First-principles data

monoclinic ScOI (scandium oxyiodide) (C2/m, monoclinic)
functional: rVV10
effective mass of electrons: 1.59 mₑ

double perovskite Sr2YSbO6, pressurized to 8 GPa
functional: PBEsol
effective mass of electrons: 0.53 mₑ

orthorhombic ZnGeN2 (Pna21)
functional: r2SCAN
effective mass of electrons: 0.19 mₑ

rhombohedral B5PAs3Sb (R3m, rhombohedral)
functional: GFN1-xTB (tight binding)
effective mass of electrons: 0.36 mₑ

orthorhombic RuC4O4 (ruthenium tetracarbonyl) (Ibam, orthorhombic)
functional: rev-vdW-DF2
remark: doubtful
effective mass of electrons: 1.66 mₑ

monoclinic HfVO4 (C2/m, monoclinic), biaxially strained by +2.4% in the (001) plane, cell otherwise fixed
functional: r2SCAN
remark: doubtful
effective mass of electrons: 4.14 mₑ

monoclinic ScSb3Se4Te2 (Cm, monoclinic)
functional: r²SCAN+D3(BJ)
effective mass of electrons: 0.32 mₑ

C5FeO5 (C2/c), at 8 GPa
functional: r²SCAN+D3(BJ)
remark: doubtful: two programs disagree under rVV10
effective mass of electrons: 4.01 mₑ

monoclinic Sc5In2N7 (C2/m, monoclinic), C2/m-type order, 38% pairs of dissimilar atoms
functional: PBEsol
effective mass of electrons: 0.45 mₑ

KLuTe2 (R-3m)
functional: PBEsol
effective mass of electrons: 0.42 mₑ

tetragonal ordered InP0.875Sb0.125 (P-4m2, tetragonal)
functional: HSE06
effective mass of electrons: 0.07 mₑ

triclinic C5H5NSe3 (P-1, triclinic)
functional: r²SCAN+D3(BJ)
effective mass of electrons: 0.84 mₑ

SNF3 (Pnma), at 6 GPa
functional: v2-sregTM
effective mass of electrons: 0.70 mₑ

rhombohedral TiNBr (titanium nitride bromide) (R-3m, rhombohedral), (0001)-plane biaxial strain: +1.5%
functional: TASK
remark: doubtful: the differences between the cells may be largely numerical noise or rounding
effective mass of electrons: 1.30 mₑ

orthorhombic Ag2SiO3 (silver metasilicate) (P212121, orthorhombic), ε = +1.6% along [010], all other strain components zero
functional: PBEsol
effective mass of electrons: 0.57 mₑ

WMo2Se6 (P-6m2)
functional: rev-vdW-DF2
effective mass of electrons: 0.57 mₑ